{"compound": "wurtzite AlN with Ga on 12.5% of the cation sites and Gd on 12.5% of the cation sites", "system": "stress-free, one quasi-random Al36Ga6Gd6N48 cell", "method": "LDA", "remark": "not checked against measurements", "unit-cell dimension a [angstrom]": 3.183, "unit-cell dimension along the c axis [angstrom]": 5.072}